Calculated properties

According to SevenNet-l3i5 (machine-learned potential), Mg2CdZnO4 (No. 6) (remark: without LO-TO splitting) has a highest Γ-point phonon frequency of 566 1/cm.